DFT results

## Zr3CN2 (P-3m1), (10-12) surface
r2SCAN results
surface energy σ: 1.64 J/m2

## CaLaGa3OS6 (P21)
r2SCAN results
volume per atom: 22.0 Å^3/atom

## Sc2GeO2 (I4/mmm)
r2SCAN+rVV10 results
elastic shear modulus: 29 GPa
Young modulus: 79 GPa

## CaTeO3 (Pmmn)
HSE06+D3 results
ΔHf: -1.99 eV per atom
measured: CaTeO3 (phase not stated): formation enthalpy = -1123 kJ/mol

## Tl2NpF6 (C2/c)
r2SCAN results
mass density: 8.07 g/cm^3
energy relative to the most stable decomposition products: -11 meV/atom
cohesive energy: 4.65 eV per atom

## Pd2AgBi (Fm-3m)
r2SCAN results
volume per atom: 18.2 Å^3/atom

## HfTeO5 (P21/c)
r2SCAN, averaged at 300 K, over all directions results
⟨mh*⟩: 3.65 m_e

## delafossite ScAgO2 (R-3m)
r2SCAN results
r2SCAN high-frequency relative permittivity: 5.38

## Zr2PbC (P63/mmc), (10-12) surface
PBEsol results
surface energy σ: 1.81 J/m2

## intermetallic Na2AuBi (Cmcm), neutral Bi monovacancy, μ_Bi at the Bi-rich limit
r2SCAN results
ΔEf: 1.94 eV

## CoLaAsH (P4/nmm), (1 0 0) facet
r2SCAN results
surface energy σ: 1.16 J/m2

## intermetallic Ca3Mg4In4 (Immm), (1 0 0) facet, slab: large
RPBE results
E_ads(Cl) from RPBE: -2.64 eV
E_ads of OH (RPBE): -1.99 eV
DFT-RPBE adsorption energy of atomic chlorine minus that of OH: -0.65 eV